crystal; space group; system; theory; remark; isotropic hyperfine coupling constant of ¹⁷⁷Hf [MHz]; ¹⁷⁷Hf anisotropic hyperfine parameter b (A∥ = a + 2b) [MHz]
HfO2; Pca21; Sc on Hf's site next to Ta on Hf's site, charge -1, spin 1/2, about C1 symmetry, nucleus: Hf with 7 O at 2.04 to 2.23 Å, 3.45 Å from the atom with the most spin; r2SCAN on HSE06 geometries; "hardly checked against measurements for such a metal; the electron may be partly the host's own; the isotropic part lacks core polarization"; 17.8; -0.40